Relaxed structures from a DFT study of SiMe3(OH) adsorbed on bare monoclinic HfO2(-111)

They can include metastable forms and reference structures, such as a clean host or a free molecule. Learned potentials proposed many of the starting structures, and made any amorphous part.

A slab (C3H10Hf36O73Si), relaxed in r2SCAN+rVV10 with the first 36 atoms held:
123
Lattice="11.8704 0 0 -4.9449 11.0328 0 0 0 30" pbc="T T F"
O 7.925 3.174 5
O 2.319 6.852 5
O -3.286 10.529 5
O 10.59 0.415 5.448
O 4.985 4.093 5.448
O -0.62 7.771 5.448
O 4.385 0.5 5.553
O -1.22 4.177 5.553
O 5.045 7.855 5.553
O 8.164 0.628 5.949
Hf 9.442 2.306 5.904
O 2.559 4.306 5.949
Hf 3.837 5.984 5.904
O -3.046 7.983 5.949
Hf -1.768 9.662 5.904
O 1.771 1.988 6.135
O 8.036 5.665 6.135
O 2.431 9.343 6.135
Hf 3.791 2.556 6.16
Hf -1.815 6.234 6.16
Hf 4.451 9.911 6.16
Hf 6.25 0.095 6.445
Hf 0.579 0.316 6.425
Hf 0.645 3.773 6.445
Hf 6.844 3.994 6.425
Hf 6.91 7.45 6.445
Hf 1.239 7.671 6.425
O 5.826 2.099 6.943
O 0.221 5.776 6.943
O 6.486 9.454 6.943
O -0.571 2.208 7.154
O 5.695 5.886 7.154
O 0.089 9.564 7.154
O 8.513 3.061 7.492
O 2.908 6.738 7.492
O -2.697 10.416 7.492
O 3.731 2.9 8.136
O -1.876 6.558 8.124
O 4.395 10.239 8.134
O 6.637 0.176 8.501
O 1.03 3.833 8.498
O 7.292 7.541 8.491
O 0.234 0.266 8.729
O 6.492 3.941 8.731
O 0.888 7.623 8.73
Hf 5.475 2.032 9.034
Hf -0.096 5.697 9.042
Hf 6.138 9.37 9.034
O 4.218 0.43 9.204
O 4.868 7.787 9.221
Hf -0.293 2.232 9.276
O -1.375 4.102 9.255
Hf 5.986 5.925 9.273
Hf 0.379 9.591 9.274
O 9.627 1.666 9.538
Hf 8.533 3.534 9.484
Hf 2.917 7.186 9.529
Hf -2.667 10.88 9.474
O 4.06 5.349 9.584
O -1.574 9.039 9.553
Hf 8.371 0.072 9.744
Hf -2.839 7.436 9.729
Hf 2.765 3.792 9.766
O 8.038 5.511 10.036
O 1.773 1.834 10.065
O 2.427 9.18 10.061
O 7.218 1.919 10.282
O 1.628 5.588 10.25
O -3.99 9.277 10.279
O 4.514 2.886 10.65
O -1.089 6.625 10.596
O 5.201 10.27 10.649
O -0.302 2.536 11.325
O 6.056 6.459 11.264
O 0.395 10.042 11.292
O 8.847 3.551 11.601
O -2.401 10.933 11.599
O 3.173 7.232 11.683
O -3.158 7.362 11.83
O 3.093 11.029 11.832
O 2.405 3.655 11.859
Hf 1.495 1.707 12.235
Hf 7.605 1.982 12.333
Hf 7.665 5.478 12.345
Hf 2.075 9.098 12.34
Hf -3.597 9.361 12.336
O -0.025 5.067 12.502
Hf 1.998 5.634 12.529
Hf 4.491 3.219 12.622
O 6.52 3.779 12.608
Hf -1.137 6.869 12.569
Hf 5.141 10.586 12.619
O 0.842 7.438 12.686
O 0.254 0.146 12.752
Hf -1.277 3.492 12.78
O 6.369 8.851 12.825
O 5.717 1.458 12.867
Hf 5.077 7.154 12.852
Hf -0.509 10.793 12.893
O 4.09 5.239 13.011
O 9.482 1.613 13.245
O -1.743 8.983 13.225
O 3.262 1.639 13.309
O -2.348 5.34 13.332
O 3.945 9.059 13.303
O 6.62 6.301 13.77
O 1.007 9.935 13.784
O 0.404 2.719 13.852
H 0.913 3.458 14.248
O 1.84 5.125 14.479
H 4.978 4.074 15.156
H 3.672 2.847 15.367
H 4.762 6.71 15.437
H 3.213 7.622 15.389
C 4.1 3.78 15.748
Si 2.83 5.171 15.788
C 3.757 6.804 15.871
H 4.478 3.559 16.75
H 3.923 7.117 16.905
H 1.217 4.015 17.266
C 1.759 4.964 17.301
H 1.019 5.765 17.364
H 2.348 4.976 18.221

A slab (C3H10Hf36O73Si), relaxed in r2SCAN+rVV10 with the first 36 atoms held:
123
Lattice="11.8704 0 0 -4.9449 11.0328 0 0 0 30" pbc="T T F"
O 7.925 3.174 5
O 2.319 6.852 5
O -3.286 10.529 5
O 10.59 0.415 5.448
O 4.985 4.093 5.448
O -0.62 7.771 5.448
O 4.385 0.5 5.553
O -1.22 4.177 5.553
O 5.045 7.855 5.553
O 8.164 0.628 5.949
Hf 9.442 2.306 5.904
O 2.559 4.306 5.949
Hf 3.837 5.984 5.904
O -3.046 7.983 5.949
Hf -1.768 9.662 5.904
O 1.771 1.988 6.135
O 8.036 5.665 6.135
O 2.431 9.343 6.135
Hf 3.791 2.556 6.16
Hf -1.815 6.234 6.16
Hf 4.451 9.911 6.16
Hf 6.25 0.095 6.445
Hf 0.579 0.316 6.425
Hf 0.645 3.773 6.445
Hf 6.844 3.994 6.425
Hf 6.91 7.45 6.445
Hf 1.239 7.671 6.425
O 5.826 2.099 6.943
O 0.221 5.776 6.943
O 6.486 9.454 6.943
O -0.571 2.208 7.154
O 5.695 5.886 7.154
O 0.089 9.564 7.154
O 8.513 3.061 7.492
O 2.908 6.738 7.492
O -2.697 10.416 7.492
O 3.732 2.909 8.133
O -1.874 6.569 8.124
O 4.398 10.243 8.135
O 6.641 0.176 8.499
O 1.029 3.833 8.497
O 7.295 7.543 8.493
O 0.237 0.269 8.731
O 6.492 3.941 8.731
O 0.886 7.627 8.732
Hf 5.476 2.031 9.029
Hf -0.1 5.701 9.047
Hf 6.14 9.37 9.035
O 4.214 0.433 9.178
O -1.378 4.1 9.239
O 4.867 7.788 9.21
Hf -0.292 2.236 9.275
Hf 5.987 5.928 9.271
Hf 0.38 9.596 9.275
O 9.632 1.665 9.545
Hf 8.534 3.535 9.483
Hf 2.916 7.186 9.527
Hf -2.663 10.885 9.472
O 4.062 5.35 9.589
O -1.566 9.041 9.578
Hf 8.374 0.074 9.742
Hf -2.833 7.433 9.736
Hf 2.76 3.8 9.764
O 8.035 5.512 10.037
O 1.777 1.841 10.062
O 2.43 9.18 10.061
O 1.627 5.592 10.242
O 7.218 1.916 10.281
O -3.985 9.283 10.279
O 4.504 2.877 10.642
O -1.113 6.585 10.608
O 5.201 10.261 10.652
O -0.281 2.57 11.325
O 6.058 6.474 11.259
O 0.422 10.12 11.277
O 8.862 3.544 11.588
O -2.389 10.959 11.598
O 3.204 7.23 11.679
O 8.051 -0.001 11.836
O -3.155 7.37 11.843
O 2.403 3.676 11.87
Hf 1.51 1.719 12.229
Hf 7.615 1.985 12.331
Hf 7.667 5.482 12.338
Hf 2.084 9.109 12.322
Hf -3.595 9.375 12.33
Hf 2.015 5.669 12.536
O 0.824 7.479 12.511
Hf 4.502 3.231 12.601
O 6.528 3.784 12.569
O -0.011 5.084 12.581
Hf -1.139 6.882 12.594
Hf 5.145 10.583 12.622
O 0.255 0.157 12.727
Hf -1.277 3.5 12.778
O 6.376 8.856 12.837
O 5.735 1.473 12.905
Hf 5.086 7.148 12.852
Hf -0.501 10.815 12.885
O 4.105 5.217 13.043
O 9.49 1.621 13.247
O -1.741 9.016 13.204
O 3.272 1.672 13.325
O -2.364 5.317 13.319
O 3.946 9.051 13.317
O 6.625 6.3 13.767
O 0.994 9.908 13.778
O 0.393 2.684 13.867
H 0.907 3.332 14.37
O 1.873 5.634 14.509
H -0.234 7.921 14.871
H -1.099 6.332 15.111
C -0.385 7.057 15.529
Si 1.269 6.247 15.896
H 2.535 8.363 15.86
H -0.875 7.45 16.424
C 2.439 7.532 16.565
H 0.307 4.11 16.731
H 3.432 7.108 16.734
C 1.024 4.847 17.107
H 1.965 4.325 17.297
H 2.089 7.947 17.514
H 0.644 5.207 18.066

A slab (C3H10Hf36O73Si), relaxed in r2SCAN+rVV10 with the first 36 atoms held:
123
Lattice="11.8704 0 0 -4.9449 11.0328 0 0 0 30" pbc="T T F"
O 7.925 3.174 5
O 2.319 6.852 5
O -3.286 10.529 5
O 10.59 0.415 5.448
O 4.985 4.093 5.448
O -0.62 7.771 5.448
O 4.385 0.5 5.553
O -1.22 4.177 5.553
O 5.045 7.855 5.553
O 8.164 0.628 5.949
Hf 9.442 2.306 5.904
O 2.559 4.306 5.949
Hf 3.837 5.984 5.904
O -3.046 7.983 5.949
Hf -1.768 9.662 5.904
O 1.771 1.988 6.135
O 8.036 5.665 6.135
O 2.431 9.343 6.135
Hf 3.791 2.556 6.16
Hf -1.815 6.234 6.16
Hf 4.451 9.911 6.16
Hf 6.25 0.095 6.445
Hf 0.579 0.316 6.425
Hf 0.645 3.773 6.445
Hf 6.844 3.994 6.425
Hf 6.91 7.45 6.445
Hf 1.239 7.671 6.425
O 5.826 2.099 6.943
O 0.221 5.776 6.943
O 6.486 9.454 6.943
O -0.571 2.208 7.154
O 5.695 5.886 7.154
O 0.089 9.564 7.154
O 8.513 3.061 7.492
O 2.908 6.738 7.492
O -2.697 10.416 7.492
O 3.735 2.891 8.131
O -1.867 6.568 8.127
O 4.394 10.239 8.131
O 6.637 0.18 8.496
O 1.033 3.858 8.499
O 7.293 7.539 8.499
O 0.224 0.261 8.73
O 6.489 3.943 8.738
O 0.887 7.617 8.732
Hf 5.486 2.025 9.031
Hf -0.117 5.7 9.031
Hf 6.147 9.379 9.032
O 4.214 0.43 9.196
O -1.387 4.106 9.202
O 4.877 7.784 9.218
Hf -0.287 2.236 9.272
Hf 5.976 5.922 9.301
Hf 0.373 9.594 9.271
Hf 8.538 3.538 9.494
Hf 2.936 7.21 9.503
Hf -2.671 10.893 9.499
O 9.639 1.669 9.564
O 4.033 5.346 9.575
O -1.567 9.026 9.573
Hf 8.372 0.08 9.738
Hf 2.766 3.751 9.745
Hf -2.839 7.435 9.733
O 1.76 1.833 10.04
O 8.033 5.517 10.033
O 2.421 9.188 10.045
O 7.22 1.921 10.275
O 1.621 5.6 10.281
O -3.991 9.275 10.279
O 4.515 2.881 10.643
O -1.093 6.562 10.63
O 5.182 10.252 10.641
O -0.274 2.684 11.286
O 5.995 6.361 11.319
O 0.396 10.079 11.278
O 8.824 3.567 11.613
O 3.23 7.252 11.647
O -2.393 10.919 11.622
O 8.029 0.008 11.82
O 2.405 3.663 11.828
O -3.172 7.356 11.819
Hf 7.607 2.003 12.328
Hf 7.685 5.448 12.321
Hf 2.005 5.674 12.33
Hf 2.065 9.141 12.33
Hf -3.606 9.352 12.331
Hf 1.408 1.776 12.351
Hf 4.467 3.21 12.614
Hf -1.144 6.894 12.598
O 0.868 7.468 12.597
Hf 5.121 10.584 12.609
O 0.219 0.104 12.663
O 6.493 3.779 12.663
O 5.699 1.458 12.833
O 0.084 5.143 12.79
O 6.345 8.819 12.833
Hf -1.19 3.47 12.865
Hf 5.043 7.175 12.937
Hf -0.533 10.82 12.87
O 3.903 5.227 13.139
O 9.468 1.601 13.229
O -1.745 8.951 13.229
O 3.263 1.672 13.333
O -2.325 5.351 13.319
O 3.916 9.068 13.305
O 0.336 2.618 13.781
O 6.705 6.29 13.789
O 0.98 9.938 13.773
H 1.975 6.849 14.867
H 1.756 5.061 14.962
H 5.459 4.125 15.148
H 5.759 6.591 15.071
O 4.812 6.907 15.211
H 3.845 3.385 15.402
C 2.108 5.955 15.49
C 4.594 4.068 15.819
Si 3.883 5.79 16.066
H 1.423 6.091 16.33
H 4.939 3.623 16.754
C 4.002 6.273 17.858
H 3.623 7.285 18.014
H 5.038 6.245 18.205
H 3.422 5.594 18.486

A slab (C3H10Hf36O73Si), relaxed in r2SCAN+rVV10 with the first 36 atoms held:
123
Lattice="11.8704 0 0 -4.9449 11.0328 0 0 0 30" pbc="T T F"
O 7.925 3.174 5
O 2.319 6.852 5
O -3.286 10.529 5
O 10.59 0.415 5.448
O 4.985 4.093 5.448
O -0.62 7.771 5.448
O 4.385 0.5 5.553
O -1.22 4.177 5.553
O 5.045 7.855 5.553
O 8.164 0.628 5.949
Hf 9.442 2.306 5.904
O 2.559 4.306 5.949
Hf 3.837 5.984 5.904
O -3.046 7.983 5.949
Hf -1.768 9.662 5.904
O 1.771 1.988 6.135
O 8.036 5.665 6.135
O 2.431 9.343 6.135
Hf 3.791 2.556 6.16
Hf -1.815 6.234 6.16
Hf 4.451 9.911 6.16
Hf 6.25 0.095 6.445
Hf 0.579 0.316 6.425
Hf 0.645 3.773 6.445
Hf 6.844 3.994 6.425
Hf 6.91 7.45 6.445
Hf 1.239 7.671 6.425
O 5.826 2.099 6.943
O 0.221 5.776 6.943
O 6.486 9.454 6.943
O -0.571 2.208 7.154
O 5.695 5.886 7.154
O 0.089 9.564 7.154
O 8.513 3.061 7.492
O 2.908 6.738 7.492
O -2.697 10.416 7.492
O 3.729 2.88 8.124
O -1.87 6.561 8.134
O 4.391 10.255 8.136
O 6.635 0.155 8.498
O 1.027 3.863 8.491
O 7.297 7.531 8.501
O 0.227 0.263 8.731
O 6.493 3.945 8.73
O 0.894 7.621 8.729
Hf 5.509 2.019 9.042
Hf -0.127 5.692 9.034
Hf 6.135 9.387 9.034
O -1.398 4.109 9.22
O 4.878 7.785 9.204
O 4.23 0.424 9.254
Hf -0.279 2.247 9.272
Hf 5.984 5.913 9.274
Hf 0.367 9.587 9.276
Hf 8.522 3.508 9.529
Hf 2.938 7.202 9.474
O -1.583 9.021 9.539
Hf -2.677 10.888 9.485
O 9.665 1.672 9.585
O 4.031 5.361 9.553
Hf 2.766 3.758 9.729
Hf -2.84 7.427 9.744
Hf 8.371 0.114 9.767
O 1.773 1.833 10.036
O 8.032 5.503 10.06
O 2.433 9.189 10.064
O 7.233 1.91 10.251
O 1.615 5.6 10.279
O -3.992 9.274 10.282
O 4.516 2.947 10.597
O -1.064 6.592 10.649
O 5.174 10.24 10.65
O -0.208 2.785 11.262
O 6 6.364 11.293
O 0.358 9.892 11.325
O 3.204 7.255 11.598
O -2.362 10.906 11.601
O 8.777 3.556 11.682
O 2.447 3.684 11.83
O -3.172 7.351 11.833
O 3.065 11.009 11.859
Hf 2.155 9.062 12.235
Hf 1.399 1.8 12.345
Hf 7.68 5.42 12.341
Hf 2.009 5.683 12.336
Hf -3.605 9.337 12.333
O 5.58 1.389 12.505
Hf 7.604 1.956 12.528
O 0.254 0.102 12.606
Hf 4.468 3.191 12.57
Hf -1.125 6.909 12.619
Hf 5.151 10.574 12.623
O 6.448 3.759 12.689
Hf -1.189 3.477 12.849
O 0.104 5.173 12.825
O 0.914 7.501 12.751
Hf -0.617 10.846 12.781
Hf 5.096 7.114 12.893
O 6.377 8.814 12.867
O 9.696 1.564 13.005
O 3.863 5.305 13.225
O -1.729 8.968 13.245
O 3.256 1.662 13.332
O -2.32 5.381 13.304
O 3.922 8.992 13.309
O 0.352 2.622 13.769
O 6.612 6.258 13.784
O 1.064 10.072 13.851
H 1.574 10.811 14.248
O 7.454 1.434 14.477
H 10.625 0.431 15.124
H 4.394 10.207 15.316
H 10.351 3.057 15.443
H 8.786 3.937 15.411
C 9.753 0.109 15.71
Si 8.453 1.473 15.779
C 9.346 3.124 15.882
H 5.189 10.908 16.708
H 9.51 3.426 16.92
H 6.88 0.249 17.241
C 7.399 1.21 17.294
H 6.64 1.991 17.382
H 7.994 1.216 18.21

A slab (C3H10Hf36O73Si), relaxed in r2SCAN+rVV10 with the first 36 atoms held:
123
Lattice="11.8704 0 0 -4.9449 11.0328 0 0 0 30" pbc="T T F"
O 7.925 3.174 5
O 2.319 6.852 5
O -3.286 10.529 5
O 10.59 0.415 5.448
O 4.985 4.093 5.448
O -0.62 7.771 5.448
O 4.385 0.5 5.553
O -1.22 4.177 5.553
O 5.045 7.855 5.553
O 8.164 0.628 5.949
Hf 9.442 2.306 5.904
O 2.559 4.306 5.949
Hf 3.837 5.984 5.904
O -3.046 7.983 5.949
Hf -1.768 9.662 5.904
O 1.771 1.988 6.135
O 8.036 5.665 6.135
O 2.431 9.343 6.135
Hf 3.791 2.556 6.16
Hf -1.815 6.234 6.16
Hf 4.451 9.911 6.16
Hf 6.25 0.095 6.445
Hf 0.579 0.316 6.425
Hf 0.645 3.773 6.445
Hf 6.844 3.994 6.425
Hf 6.91 7.45 6.445
Hf 1.239 7.671 6.425
O 5.826 2.099 6.943
O 0.221 5.776 6.943
O 6.486 9.454 6.943
O -0.571 2.208 7.154
O 5.695 5.886 7.154
O 0.089 9.564 7.154
O 8.513 3.061 7.492
O 2.908 6.738 7.492
O -2.697 10.416 7.492
O 3.738 2.898 8.132
O -1.859 6.582 8.127
O 4.398 10.265 8.132
O 6.643 0.182 8.499
O 1.036 3.861 8.495
O 7.295 7.538 8.494
O 0.227 0.268 8.734
O 6.487 3.941 8.734
O 0.889 7.62 8.736
Hf 5.49 2.021 9.03
Hf -0.114 5.7 9.031
Hf 6.132 9.391 9.048
O 4.213 0.432 9.182
O -1.398 4.114 9.16
O 4.868 7.783 9.174
Hf -0.29 2.244 9.271
Hf 5.979 5.926 9.268
Hf 0.381 9.602 9.274
Hf 8.538 3.549 9.489
Hf 2.935 7.221 9.502
Hf -2.667 10.894 9.495
O 9.652 1.681 9.609
O 4.04 5.35 9.589
O -1.555 9.027 9.589
Hf 2.77 3.761 9.74
Hf -2.837 7.434 9.728
Hf 8.394 0.068 9.769
O 1.761 1.841 10.045
O 8.02 5.527 10.024
O 2.422 9.197 10.051
O 7.224 1.919 10.275
O 1.615 5.597 10.282
O -3.974 9.268 10.254
O 4.506 2.872 10.649
O -1.093 6.539 10.649
O 5.149 10.201 10.661
O -0.222 2.832 11.26
O 6.016 6.443 11.274
O 0.423 10.116 11.28
O 8.816 3.619 11.599
O 3.227 7.255 11.62
O -2.346 10.939 11.617
O 2.426 3.687 11.838
O -3.179 7.366 11.817
O 8.043 0.016 11.873
O 0.208 0.132 12.333
Hf 1.414 1.777 12.291
Hf 7.586 2.038 12.312
Hf 7.674 5.484 12.329
Hf 2.005 5.691 12.332
Hf 2.084 9.15 12.345
Hf -3.603 9.368 12.292
Hf 4.45 3.233 12.616
O 6.464 3.819 12.599
Hf -1.135 6.913 12.612
O 0.876 7.478 12.596
Hf 5.127 10.606 12.713
Hf -1.22 3.496 12.834
O 5.686 1.496 12.874
O 0.118 5.149 12.922
Hf 5.082 7.174 12.869
O 6.388 8.857 12.886
Hf -0.52 10.836 12.871
O 9.429 1.711 13.182
O 3.869 5.293 13.226
O -1.722 8.947 13.195
O 3.24 1.696 13.333
O -2.337 5.377 13.316
O 3.933 9.022 13.339
O 0.209 2.431 13.779
O 6.596 6.287 13.771
O 0.988 9.947 13.776
H 11.282 1.037 14.503
O 10.876 0.146 14.736
H -3.11 9.642 15.173
H 1.894 0.351 15.533
H 6.267 8.085 15.592
C -3.427 10.415 15.881
H 4.751 8.853 16.113
Si 6.594 10.48 16.121
C 5.828 8.801 16.292
H -2.916 10.187 16.82
H 5.98 8.411 17.301
H -0.355 1.578 17.364
C 11.12 0.574 17.538
H 10.039 0.656 17.665
H 11.542 0.208 18.476

A slab (C3H10Hf36O73Si), relaxed in r2SCAN+rVV10 with the first 36 atoms held:
123
Lattice="11.8704 0 0 -4.9449 11.0328 0 0 0 30" pbc="T T F"
O 7.925 3.174 5
O 2.319 6.852 5
O -3.286 10.529 5
O 10.59 0.415 5.448
O 4.985 4.093 5.448
O -0.62 7.771 5.448
O 4.385 0.5 5.553
O -1.22 4.177 5.553
O 5.045 7.855 5.553
O 8.164 0.628 5.949
Hf 9.442 2.306 5.904
O 2.559 4.306 5.949
Hf 3.837 5.984 5.904
O -3.046 7.983 5.949
Hf -1.768 9.662 5.904
O 1.771 1.988 6.135
O 8.036 5.665 6.135
O 2.431 9.343 6.135
Hf 3.791 2.556 6.16
Hf -1.815 6.234 6.16
Hf 4.451 9.911 6.16
Hf 6.25 0.095 6.445
Hf 0.579 0.316 6.425
Hf 0.645 3.773 6.445
Hf 6.844 3.994 6.425
Hf 6.91 7.45 6.445
Hf 1.239 7.671 6.425
O 5.826 2.099 6.943
O 0.221 5.776 6.943
O 6.486 9.454 6.943
O -0.571 2.208 7.154
O 5.695 5.886 7.154
O 0.089 9.564 7.154
O 8.513 3.061 7.492
O 2.908 6.738 7.492
O -2.697 10.416 7.492
O 3.737 2.907 8.123
O -1.863 6.578 8.133
O 4.393 10.269 8.134
O 6.638 0.161 8.498
O 1.033 3.865 8.494
O 7.303 7.539 8.496
O 0.225 0.265 8.732
O 6.488 3.949 8.737
O 0.899 7.629 8.729
Hf 5.506 2.023 9.047
Hf -0.123 5.694 9.031
Hf 6.138 9.388 9.027
O 4.219 0.422 9.195
O -1.398 4.114 9.194
O 4.87 7.787 9.159
Hf -0.284 2.256 9.278
Hf 5.988 5.922 9.279
Hf 0.367 9.6 9.268
Hf 8.52 3.518 9.521
Hf 2.944 7.21 9.47
Hf -2.677 10.897 9.484
O 9.665 1.675 9.59
O 4.05 5.356 9.612
O -1.568 9.027 9.566
Hf 2.772 3.748 9.737
Hf -2.837 7.436 9.741
Hf 8.365 0.126 9.77
O 1.758 1.838 10.041
O 8.04 5.516 10.05
O 2.436 9.197 10.06
O 7.232 1.916 10.249
O 1.621 5.611 10.275
O -3.988 9.276 10.283
O 4.452 2.824 10.621
O -1.059 6.586 10.646
O 5.161 10.221 10.642
O -0.218 2.811 11.27
O 6.059 6.52 11.26
O 0.422 10.035 11.308
O 8.842 3.573 11.646
O 3.21 7.295 11.595
O -2.329 10.907 11.586
O 2.45 3.706 11.843
O -3.145 7.367 11.841
O 8.009 0.009 11.882
Hf 2.185 9.099 12.219
Hf 1.398 1.822 12.34
O 6.389 3.851 12.282
Hf 7.694 5.438 12.314
Hf 2.01 5.705 12.321
Hf -3.579 9.353 12.333
Hf 7.647 2.053 12.517
O 0.273 0.112 12.553
Hf 4.473 3.239 12.594
Hf -1.117 6.903 12.612
Hf 5.173 10.583 12.599
O 0.922 7.527 12.747
O 5.669 1.452 12.776
O 0.114 5.184 12.839
Hf -0.604 10.892 12.78
Hf -1.199 3.471 12.879
Hf 5.115 7.154 12.871
O 6.419 8.836 12.938
O 9.723 1.515 13.017
O 3.871 5.348 13.188
O 3.248 1.655 13.299
O -2.31 5.389 13.307
O -1.697 9.002 13.255
O 3.941 9.02 13.317
O 0.356 2.627 13.777
O 6.586 6.206 13.768
O 1.004 9.99 13.881
O 7.838 2.773 14.359
H 0.768 9.265 14.469
H 5.268 4.334 14.809
H 4.796 2.583 15.05
C 5.312 3.458 15.468
Si 7.119 3.061 15.797
H 7.836 5.401 15.983
H 6.79 0.671 16.309
H 4.746 3.731 16.363
C 7.937 4.517 16.618
C 7.234 1.518 16.841
H 9.002 4.327 16.776
H 8.276 1.267 17.051
H 7.49 4.739 17.59
H 6.716 1.628 17.797

A slab (C3H10Hf36O73Si), relaxed in r2SCAN+rVV10 with the first 36 atoms held:
123
Lattice="11.8704 0 0 -4.9449 11.0328 0 0 0 30" pbc="T T F"
O 7.925 3.174 5
O 2.319 6.852 5
O -3.286 10.529 5
O 10.59 0.415 5.448
O 4.985 4.093 5.448
O -0.62 7.771 5.448
O 4.385 0.5 5.553
O -1.22 4.177 5.553
O 5.045 7.855 5.553
O 8.164 0.628 5.949
Hf 9.442 2.306 5.904
O 2.559 4.306 5.949
Hf 3.837 5.984 5.904
O -3.046 7.983 5.949
Hf -1.768 9.662 5.904
O 1.771 1.988 6.135
O 8.036 5.665 6.135
O 2.431 9.343 6.135
Hf 3.791 2.556 6.16
Hf -1.815 6.234 6.16
Hf 4.451 9.911 6.16
Hf 6.25 0.095 6.445
Hf 0.579 0.316 6.425
Hf 0.645 3.773 6.445
Hf 6.844 3.994 6.425
Hf 6.91 7.45 6.445
Hf 1.239 7.671 6.425
O 5.826 2.099 6.943
O 0.221 5.776 6.943
O 6.486 9.454 6.943
O -0.571 2.208 7.154
O 5.695 5.886 7.154
O 0.089 9.564 7.154
O 8.513 3.061 7.492
O 2.908 6.738 7.492
O -2.697 10.416 7.492
O 3.731 2.9 8.136
O -1.876 6.558 8.124
O 4.395 10.239 8.134
O 6.637 0.176 8.501
O 1.03 3.833 8.498
O 7.292 7.541 8.491
O 0.235 0.266 8.729
O 6.492 3.941 8.731
O 0.888 7.623 8.73
Hf 5.475 2.032 9.034
Hf -0.096 5.697 9.042
Hf 6.138 9.37 9.034
O 4.218 0.43 9.203
O 4.868 7.787 9.221
Hf -0.293 2.232 9.276
O -1.375 4.102 9.255
Hf 5.986 5.925 9.274
Hf 0.379 9.591 9.274
O 9.627 1.666 9.538
Hf 8.533 3.534 9.484
Hf 2.917 7.186 9.529
Hf -2.666 10.88 9.474
O 4.06 5.349 9.584
O -1.574 9.039 9.553
Hf 8.371 0.073 9.744
Hf -2.839 7.436 9.729
Hf 2.765 3.792 9.766
O 8.038 5.511 10.036
O 1.773 1.834 10.065
O 2.427 9.18 10.061
O 7.219 1.92 10.282
O 1.628 5.588 10.25
O -3.99 9.278 10.28
O 4.514 2.886 10.649
O -1.089 6.625 10.596
O 5.202 10.27 10.649
O -0.302 2.536 11.325
O 6.056 6.459 11.264
O 0.395 10.043 11.292
O 8.848 3.552 11.6
O -2.4 10.933 11.599
O 3.174 7.232 11.683
O -3.158 7.362 11.83
O 3.093 11.029 11.832
O 2.404 3.655 11.859
Hf 1.495 1.708 12.236
Hf 7.605 1.982 12.333
Hf 7.665 5.478 12.345
Hf 2.075 9.098 12.34
Hf -3.596 9.361 12.337
O -0.025 5.067 12.502
Hf 1.998 5.634 12.528
Hf 4.491 3.219 12.621
O 6.52 3.779 12.608
Hf -1.137 6.869 12.569
Hf 5.141 10.587 12.619
O 0.842 7.438 12.684
O 0.254 0.146 12.752
Hf -1.277 3.492 12.78
O 6.369 8.851 12.825
O 5.717 1.458 12.867
Hf 5.077 7.154 12.853
Hf -0.509 10.793 12.893
O 4.09 5.238 13.012
O 9.482 1.614 13.245
O -1.742 8.983 13.225
O 3.263 1.64 13.31
O -2.348 5.34 13.332
O 3.945 9.06 13.303
O 6.62 6.301 13.77
O 1.007 9.935 13.783
O 0.404 2.719 13.852
H 0.913 3.458 14.249
O 1.839 5.128 14.479
H 4.971 4.068 15.162
H 3.66 2.849 15.379
H 4.767 6.706 15.427
H 3.222 7.626 15.374
C 4.093 3.781 15.756
Si 2.829 5.178 15.788
C 3.762 6.808 15.86
H 4.469 3.564 16.76
H 3.93 7.126 16.893
H 1.206 4.042 17.271
C 1.756 4.987 17.301
H 1.022 5.794 17.36
H 2.344 5 18.222
